DFT results

orthorhombic RbHg2F5 in Cmcm, no. 63 was studied in r2SCAN with spin–orbit coupling, where its valence spin splitting equals 0.00 meV, its valence spin splitting coefficient α equals 0.00 eV Å, its conduction spin splitting equals 0.00 meV and its conduction spin splitting coefficient α equals 0.00 eV Å.
orthorhombic C7H8N4 in P21212, no. 18 was studied in r2SCAN+rVV10, where its mean Bader charge (C) equals 0.62 e, its mean Bader charge (H) equals 0.11 e and its mean Bader charge (N) equals -1.30 e.
Within DFT-r2SCAN, orthorhombic molybdic oxide in Pnma, no. 62 is found to have a mean electron effective mass of 0.63 electron masses.
monoclinic Li2SnO3 in C2/c was studied in r2SCAN shifted to the HSE06 gap, where its onset of direct absorption at 1 per μm equals 5.29 eV, its calculated onset above band gap equals 0.19 eV, its onset of direct absorption at 10 per μm equals 5.78 eV, its direct absorption at 589 nm equals 0.00 per μm and its efficiency of an ideal solar cell 0.5 μm thick by direct absorption equals 0.0 %.